First-principles data

An O vacancy adjacent to a substitutional Si impurity at the Hf site in ordered Hf0.5Zr0.5O2 (Pc, No. 7) (polar orthorhombic phase, Hf and Zr in alternate (001) planes, charge +1, spin 1/2, on the O site with 2 Hf and 2 Zr at a mean 2.19 Å, about C1 symmetry, nucleus: Si with 5 O at 1.72 to 1.87 Å, part of the defect, 3.79 Å from the atom with the most spin) was studied in r2SCAN on HSE06 geometries (remark: this charge is never the stable one; the isotropic part lacks core polarization), where its ²⁹Si isotropic hyperfine coupling constant equals -6.35 MHz and its anisotropic HF interaction constant b for ²⁹Si (defined by A∥ = a + 2b) equals -0.39 MHz. Au substituting for Cu at the Σ5 (310)[001] symmetric tilt grain boundary in fcc Cu (one Au atom per 0.20 nm² of boundary, pulled along its normal at 0 K with the lateral lattice held, 40-site bicrystal 3.6 Å across at its narrowest with boundaries 12 Å apart, strain counted from the clean bicrystal's length, tension positive) was studied in GGA-PBEsol, where its normal stress at 0% strain equals -1.1 GPa, its normal stress at 3% strain equals 4.5 GPa, its normal stress at 6% strain equals 9.0 GPa, its normal stress at 9% strain equals 12.6 GPa, its normal stress at 12% strain equals 15.6 GPa and its normal stress at 15% strain equals 16.9 GPa. Within r2SCAN+rVV10, the reaction O-H* + O-Mg(EtCp)* → (O)2Mg* + EtCpH (later ligand exchange; following O-H* + Mg(EtCp)2 → O-Mg(EtCp)* + EtCpH; the grafted Mg is bonded to one O and one OH of the surface) on amorphous SiO2 with 4.1 × 10¹⁴ OH groups/cm² (1.45 nm² supercell) (remark: not checked against measurements; one patch of a glass that a learned potential made) is found to have a reaction energy ΔE with the products at infinite separation of 2.14 eV, a reaction energy to the infinitely separated products, at the most favorable site found of 1.64 eV, a ΔE_r to the adsorbed state, before desorption of 0.07 eV and a desorption energy of the gas-phase product of 2.06 eV. the splitting of adsorbed AlH(CH3)2 into adsorbed Al(CH3)2 and one hydrogen adatom on the Al-terminated (001) face of theta-phase CuAl2 precovered with chlorine at an areal density of 9.6 atoms/nm² (surface cell area 1.46 nm²) was studied in optB88-vdW//rev-vdW-DF2 (remark: the same calculation in rev-vdW-DF2 missed its lab check on clean surfaces' barriers; the surface itself rearranges; the layer rearranges into a higher form than its reference, and a lower one may exist; the layer has a lower arrangement that the search missed; may include a further rebuilding of the surface), where its activation energy (E_a) relative to the adsorbed reactant state equals 0.28 eV. Within PW6B95-D3(BJ)//ωB97X-D3(BJ), an intermediate of the gas-phase ligand exchange Sc(MeCp)3 + AlCl3 → Sc(MeCp)2Cl + Al(MeCp)Cl2 (singlet, with both the old and the new bonds) (remark: not checked against measurements) is found to have an enthalpy relative to the separated reactants at 298 K of -158.2 kJ mol⁻¹. Within r2SCAN ΔSCF on r2SCAN+rVV10 geometries, a surface Ru atom (bonded to 2 H and 9 Ru; level with the adsorbate-free surface's top heavy atom; one of 3 alike) beside reacted Hf(NEt2)4 (turned into C16H41HfN4 (with H from the slab, with no bond to the surface)) on ruthenium (0001) bearing a complete H adlayer in the fcc positions (coverage = 0.63/nm2) (remark: its lab check passed, but had no case like this; other products may be lower) is found to have an E_B(Ru 3d5/2) (E_F = 0, calibrated to one experimental line) of 279.71 eV, a binding energy offset of the ruthenium 3d5/2 photoemission peak from the substrate's own peak of -0.28 eV, a Ru 3d5/2 CLS in the initial-state approximation, relative to the substrate peak of -0.21 eV and a Ru 3d5/2 final-state shift vs. the substrate line of -0.07 eV. Within r2SCAN+rVV10, polar orthorhombic (Pca21) Hf0.5Zr0.5O2 with Ba on 6.25% of the cation sites and W on 6.25% of the cation sites (stress-free, Hf14Zr14Ba2W2O64 SQS supercell, one configuration) is found to have a one third of the trace of the static dielectric tensor at fixed strain of 29.2, a clamped static relative permittivity along a (long axis) of 23.3, a κ along b (static, fixed strain) of 32.2 and a polar-axis (c) static dielectric constant, strain-clamped of 32.1. Pd on Al's site in RhAl (Pm-3m) (rich limits set by the pure elements or spontaneous vacancies, ignoring other compounds) was studied in optB86b-vdW on r2SCAN geometries (remark: not checked against measurements; may not be converged with the cell's size), where its defect formation energy of dissolved Pd, Rh-rich chemical potentials, bulk Pd reference equals -0.24 eV and its defect formation energy of dissolved Pd, Al-rich chemical potentials, bulk Pd reference equals 1.49 eV. The reaction Ta-O + H2S → Ta-SH + H-O of one molecule with one Ta-O bond in non-crystalline Ta2O5 (one site chosen for a low-lying TS, d(Ta–O) = 1.84 Å, ∠Ta–O–Ta = 141°, 6 O on the attacked Ta, 2 Ta on the leaving O) was studied in transition-state theory on r2SCAN+rVV10 (remark: not checked against measurements; a learned potential made the glass; other bonds change too; may be several orders of magnitude too high; the search is unsure in glasses with a metal; the attacked bond doesn't fully break; a higher saddle may lie on the way; no tunnelling or back reaction), where its common logarithm of the rate per bond in s⁻¹ at sorption equilibrium with 1 bar of gas at 25 °C equals -10.3. Within r²SCAN, an In atom (bonded to 6 O at 2.04 to 2.44 Å) in amorphous oxide of In and Ga in the atomic ratio 1:5 (pristine structure from quench run 7) (remark: such values missed their lab check, which had only other elements; a learned potential made the glass) is found to have a QCC C_Q for In-115 of -281 MHz and a η (EFG) of 0.85. Within optB86b-vdW on r2SCAN geometries, solute Ag atoms in Ru2Al3 (I4/mmm, No. 139) (chemical potentials bounded by the elemental phases or spontaneous vacancy formation, competing compounds not considered) (remark: the same calculation in r2SCAN missed its lab check; this route is in doubt) is found to have an equilibrium activation energy Q for diffusion via Ru vacancies in the Ru-rich limit, measured from its lowest-energy site of 5.40 eV, an equilibrium activation energy for diffusion by the Al vacancy mechanism, relative to its most stable site (Ru-rich limit) of 2.66 eV, an equilibrium activation energy for diffusion by the Ru vacancy mechanism, relative to its most stable site (Al-rich limit) of 3.68 eV and an equilibrium activation energy Q for diffusion via Al vacancies in the Al-rich limit, measured from its lowest-energy site of 6.52 eV. Within ωB97M-V/SMD//B3LYP-D4, In–P bond cleavage in In(OH)2(H2O)-PH2 (a cluster model of InP) by OH⁻ in aqueous solution (hydrolysis reaction, 6 additional explicit waters, etchant concentration 1 mol/L) (remark: this method missed its lab check; includes the metal's uptake of water; the metal may hold too few waters) is found to have a complexation free energy at 25 °C (reactant complex minus separated reactants) of -47.0 kJ mol⁻¹, a relative Gibbs free energy of TS1 vs. separated reactants (In–P cleavage, 25 °C) of 52.2 kJ mol⁻¹, a Gibbs energy of the intermediate with respect to the separated reactants at 25 °C, broken-bond species with no new non-water group on the metal of 40.8 kJ mol⁻¹, a G_rel of the 2nd TS (H transfer, 25 °C, reference: reactants at infinite separation) of 45.9 kJ mol⁻¹ and a ΔG of the product complex vs. separated reactants (25 °C) of -17.8 kJ mol⁻¹.